With the study of a defect (r²SCAN, against HSE06's band edges, with one trapped carrier's self-interaction removed), we obtain for Tl at the Sr position (Tl_Sr) in Sr₂HfO₄ (P4₂/ncm) a defect formation energy for a midgap Fermi level, minimized over the allowed atomic chemical potentials of 0.53 eV and a formation energy of the defect on its preferred site (Fermi level at midgap, most favourable chemical potentials) of 0.53 eV.
Calculations on Zn at the Al position (Zn_Al) in Ag₂Al₂SeS₃ (C2) with the study of a defect (r²SCAN, against HSE06's band edges) yield a defect formation energy for a midgap Fermi level, minimized over the allowed atomic chemical potentials of 0.40 eV.
Calculations on interstitial Mg in CaBi2O6 (P-31m) with the study of a defect (r²SCAN, against HSE06's band edges) yield a defect formation energy for a midgap Fermi level, minimized over the allowed atomic chemical potentials of -0.70 eV and a ΔEf of the interstitial (EF at mid-gap, μ of the pure element) of -6.68 eV.
Calculations on Fe on Ge's site in Ti3GeO8 (C222) with the study of a defect (r²SCAN, against HSE06's band edges) yield a defect formation energy for a midgap Fermi level, minimized over the allowed atomic chemical potentials of 0.68 eV.